Calculated properties

| crystal | symmetry | theory | lowest optical phonon at the zone centre (negative if imaginary) [cm⁻¹] |
|---|---|---|---|
| cubic AuHf₃N | Pm-3m | PBEsol | 78.75 |